MoOCl4_ad on the Si termination of tetragonal MoSi2(112) already bearing Cl adatoms at an areal density of 6.5 nm⁻², surface cell area 1.24 nm² / r2SCAN+rVV10//rev-vdW-DF2 (remark: the same calculation in rev-vdW-DF2 missed its lab check on clean surfaces; the surface itself rearranges; the layer rearranges into a higher form than its reference, and a lower one may exist; an adsorbed state may be short-lived; may include a further rebuilding of the surface) / adsorption energy E_ads (negative = bound): -1.50 eV